1. orthorhombic Hf0.5Zr0.5O2(100) on amorphous SiO2, Hf atom (bonded to 6 O at 2.02 to 2.34 Å; 2.1 Å from the defect's centre; 6.3 Å into the orthorhombic Hf0.5Zr0.5O2 from the interface) at an O vacancy (charge -2; 5.9 Å into the orthorhombic Hf0.5Zr0.5O2 from the interface) in a stack: PBEsol ΔSCF on HSE06 geometries (remark: atoms' shifts narrowly missed their lab check; one small model of the interface; the alloy is an ordered stand-in; the frozen core made Hf's shifts 21% too large in test molecules) ΔEB(Hf 4f) relative to the same atom in the defect-free system -0.95 eV, initial-state component of the Hf 4f CLS vs. the same atom in the defect-free cell -0.38 eV, screening part of the defect-induced Hf 4f core-level shift (same atom, with vs. without the defect) -0.57 eV
2. 1L MoS₂ covered by amorphous HfO₂, Hf atom (bonded to 5 O at 1.97 to 2.25 Å and 1 F at 2.07 Å; bonded to the added F; 2.2 Å into the amorphous HfO2 from the interface) at an O vacancy with added F (charge +1; 1.0 Å into the amorphous HfO2 from the interface) in a stack: r²SCAN ΔSCF on HSE06+D3(BJ) geometries (remark: atoms' shifts narrowly missed their lab check; one small model of the interface; the frozen core made Hf's shifts 21% too large in test molecules) Hf 4f binding energy shift relative to the average inside the defect-free amorphous HfO₂ 0.56 eV
3. m-zirconium dioxide, tantalum–hafnium complex (Ta_{Zr}–Hf_{Zr}), charge +1, atom: Hf with 7 O at 2.05 to 2.29 Å, part of the defect: PBEsol ΔSCF on r²SCAN geometries (remark: such values missed their lab check, which had only other elements; the frozen core may make Hf's shifts 10 to 20% too large) Hf 4f core-level binding energy shift relative to substitutional Hf on the Zr site in charge state 0 0.22 eV
4. β-silicon nitride, hafnium–hafnium complex (Hf_{Si}–Hf_{Si}), charge 0, atom: Hf with 5 N at 1.98 to 2.87 Å, part of the defect: r²SCAN ΔSCF (remark: such values missed their lab check, which had only other elements; the frozen core may make Hf's shifts 10 to 20% too large) Hf 4f core-level binding energy shift relative to substitutional Hf on the Si site in charge state 0 -0.04 eV, initial-state Hf 4f binding-energy shift with respect to the Hf_Si defect with charge 0 -0.01 eV, Hf 4f XPS shift due to final-state effects (referenced to hafnium substituting for silicon in the 0 charge state) -0.03 eV
5. baddeleyite-type hafnia, hydrogen–lanthanum complex (Hᵢ–La_{Hf}), charge 0, atom: Hf with 7 O at 2.05 to 2.18 Å, 2.7 Å from the defect: PBEsol ΔSCF on r²SCAN geometries (remark: such values missed their lab check, which had only other elements; the frozen core may make Hf's shifts 10 to 20% too large) EB(Hf 4f) − EB(Hf 4f, perfect crystal) 0.18 eV
6. (001)-oriented monoclinic HfO₂ on amorphous SiO₂, Hf atom (bonded to 5 O at 1.96 to 2.40 Å; 1.8 Å from the defect's centre; 1.3 Å into the monoclinic HfO2 from the interface) at an O vacancy (charge -2; 2.5 Å into the monoclinic HfO2 from the interface) in a stack: HSE06 ΔSCF (remark: atoms' shifts narrowly missed their lab check; one small model of the interface; the frozen core made Hf's shifts 21% too large in test molecules) ΔEB(Hf 4f) relative to the same atom in the defect-free system -2.64 eV
7. HfO₂/Si(001) stack, Hf atom (bonded to 5 O at 1.96 to 2.17 Å and 1 Si at 3.08 Å; 1.9 Å from the defect's centre; 2.1 Å into the amorphous HfO2 from the interface) at an O vacancy (charge 0; 1.0 Å into the amorphous HfO2 from the interface) in a stack: HSE06 ΔSCF (remark: atoms' shifts narrowly missed their lab check; one small model of the interface; the frozen core made Hf's shifts 21% too large in test molecules) Hf 4f binding energy shift relative to the average inside the defect-free amorphous HfO₂ -0.04 eV
8. rhombohedral LAO, nitrogen–hafnium complex (N_{O}–Hf_{Al}), charge 0, atom: Hf with 1 N at 1.98 Å and 5 O at 2.03 to 2.09 Å, part of the defect: PBEsol ΔSCF on r²SCAN geometries (remark: such values missed their lab check, which had only other elements; the frozen core may make Hf's shifts 10 to 20% too large) Hf 4f core-level binding energy shift relative to substitutional Hf on the Al site in charge state +1 -0.79 eV
9. sapphire (aluminum oxide), vacancy–hafnium complex (v_{O}–Hf_{Al}), charge -3, atom: Hf with 5 O at 2.10 to 2.35 Å and 3 Al at 2.51 to 2.56 Å, part of the defect: r²SCAN ΔSCF (remark: such values missed their lab check, which had only other elements; the frozen core may make Hf's shifts 10 to 20% too large) Hf 4f core-level binding energy shift relative to substitutional Hf on the Al site in charge state +1 -6.24 eV, initial-state Hf 4f binding-energy shift with respect to the Hf_Al defect with charge +1 -5.35 eV, Hf 4f XPS shift due to final-state effects (referenced to hafnium substituting for aluminum in the +1 charge state) -0.89 eV
10. all-amorphous HfO₂-on-Al₂O₃ stack, Hf atom (bonded to 7 O at 1.99 to 2.43 Å; 2.7 Å from the defect's centre; 1.0 Å into the amorphous HfO2 from the interface) at interstitial H (charge +1; 0.7 Å into the amorphous HfO2 from the interface) in a stack: PBEsol ΔSCF on HSE06 geometries (remark: atoms' shifts narrowly missed their lab check; one small model of the interface; includes a wider rearrangement of the stack; the frozen core made Hf's shifts 21% too large in test molecules) ΔEB(Hf 4f) relative to the same atom in the defect-free system 0.25 eV, initial-state component of the Hf 4f CLS vs. the same atom in the defect-free cell 0.25 eV, screening part of the defect-induced Hf 4f core-level shift (same atom, with vs. without the defect) 0.00 eV